Simulation summary

Ge2TaTi(010) surface (space group Amm2), thickness t = 8.9 Å; DFT (LDA); work function: 4.01 eV
MoSeTe (space group P63mc), nanosheet, thickness of 4 layers; rev-vdW-DF2; average nearest-neighbor distance: 2.610 Å; z_max − z_min of the atomic positions: 23.75 Å; mean spacing of neighbouring layers: 6.755 Å
GeMgN2 (space group R3m); DFT-PBEsol (remark: doubtful: the gap is so narrow that the bands may be inverted); effective mass of electrons: 0.10 mₑ
ordered In0.5Ga0.5Se0.75Te0.25 (space group P3m1), Ge(Ga) (site 1 of 2), Ge doping level: 12.5%; DFT (LDA) (remark: doubtful); total spin magnetic moment of the cell: 0.001 Bohr magnetons; maximum local spin moment: 0.000 Bohr magnetons
C3HfTi2 (space group P-3m1), neutral V(Ti), cell size N_atoms = 24; PBEsol+U; D(E) averaged from about 0.4 eV below to about 0.4 eV above EF: 0.280 states/eV per atom
ordered Cd0.5Hg0.5Te(11-20) surface (space group P3m1), thickness t = 4.6 Å; HSEsol; ionization potential (IP): 5.93 eV
ordered Hf0.5Zr0.5Se2 (space group C2/m), nanosheet, thickness of 2 layers; PBE0@PBE; ionization potential (IP): 6.24 eV
ordered GaTe0.5Se0.5 (space group P-3m1), nanosheet, thickness of 2 layers; MS2; ionization potential (IP): 5.21 eV
ordered In0.25Ga0.75As0.5Sb0.5 (space group P3m1), Al(Ga) (site 3 of 3), biaxial ε∥ = +1.6% on (0001), doping level 1/12; MACE-MPA-0+D3(BJ) (machine-learned potential); substitution energy E_sub: -0.11 eV
HfO4W, (010) thin film, ~10 Å slab cut parallel to the {110} planes of the tetragonal parent structure; DFT-PBEsol; work function: 3.40 eV
monoclinic InSe (space group C2/m), nanosheet, thickness of 3 layers; PET-OMAD-S+D3(BJ) (machine-learned potential); energy of cleavage: 0.89 J/m²
BiClSe(010) surface (space group Pnma), thickness t = 8.3 Å; PBEsol+D3(BJ); ionization potential (IP): 5.60 eV
AlTi3 (space group P63/mmc), Zn(Al), 1 out of 6; DFT-PBEsol; substitution energy E_sub: 0.76 eV
AsSi, nanosheet; DFT-r2SCAN; ionization potential (IP): 5.74 eV
GePbSSe(100) surface (space group Pmn21), thickness t = 8.1 Å; PET-OMAD-S (machine-learned potential); E_surf: 0.29 J/m²
ordered CrAs0.5Sb0.5 (space group P-6m2); DFT-PBE; unit-cell edge length a: 3.805 Å; c-axis length: 5.864 Å; mass density: 6.790 g/cm³; average nearest-neighbor distance: 2.615 Å; separation of the closest pair of atoms: 2.588 Å
CHf, (001) thin film, ~12 Å thick, outermost Hf replaced by Zr; DFT-PBEsol; D(E) averaged from about 0.2 eV below to about 0.2 eV above EF: 0.161 states/eV per atom
Pb4Se5Sn(100) surface (space group I4/mmm), thickness t = 4.3 Å; DFT-PBEsol; average nearest-neighbor distance: 2.803 Å; slab thickness between the outermost nuclei: 2.315 Å; separation of the closest pair of atoms: 2.763 Å
rock-salt HfN(110) surface (space group Fm-3m), thickness t = 9.6 Å; DFT-PBE (remark: doubtful); D(E) averaged from about 0.2 eV below to about 0.2 eV above EF: 0.421 states/eV per atom
ClI2K3 (space group C2/m), neutral O(i), +2.4% biaxial epitaxial strain on (11-20) (ordered-phase indexing), 24-atom simulation cell, elemental phases as reference; DFT-r2SCAN (remark: doubtful: it includes the strain energy of another functional's geometry); energy of formation: 0.73 eV
ordered CdSe0.5Te0.5 (space group R3m), As(Se), 1 out of 7; DFT-r2SCAN; unit-cell edge length a: 4.463 Å; c-axis length: 22.17 Å; ⟨dNN⟩ (dopant site, 4-fold coordination): 2.589 Å; change in average atomic volume: -0.385 %
Ga2LiRu (space group Fm-3m), Ag(Li), 1 out of 8; DFT-PBE; D(E) averaged from about 0.4 eV below to about 0.4 eV above EF: 0.404 states/eV per atom
Ta2O5 (space group Pbam); B3LYP; calculated maximum bandgap in the neighbourhood of the Fermi energy: 4.694 eV; calculated highest occupied to lowest unoccupied eigenvalue gap: 4.694 eV [experimental value: Ta2O5 (phase not stated): band gap = 4.0 eV]
LaAgOS (space group P4/nmm), (100) surface, 16.4 Å film; DFT-PBE; conduction band minimum below the vacuum level: 2.89 eV
AlBr2N2Nb (space group Pm), nanosheet, layer number N = 1; PBE+D3(BJ); average nearest-neighbor distance: 2.190 Å; z_max − z_min of the atomic positions: 2.645 Å; unit-cell edge length a: 3.260 Å; lattice parameter b: 5.673 Å
In2Al3P2As3 (space group Cm); DFT-PBE; effective mass of electrons: 0.09 mₑ
Al6AsP3Sb2 (space group C2); DFT-PBEsol; E_form: -0.35 eV atom⁻¹
BiSbSe2Te (space group R3m), nanosheet, thickness of 2 layers; revPBE+D3(BJ); energy of cleavage: 0.66 J/m²
ordered In0.5Ga0.5P (space group P3m1), neutral V(In), 36-atom simulation cell, with respect to the elemental phases; DFT-r2SCAN (remark: doubtful: it includes the strain energy of another functional's geometry); energy of formation: 4.03 eV
zinc-blende CSn (space group F-43m); GW (G0W0@PBE); calculated Eg: 1.42 eV
θ-Al2O3(110) surface (space group C2/m), thickness t = 8.6 Å; DFT-PBE; E_surf: 1.79 J/m² [experimental value: Al2O3 (phase not stated): mean surface energy = 0.905 J/m² (face)]
Br12Cs3Pb4Tl (space group Pm); AM05; effective mass of electrons: 0.61 mₑ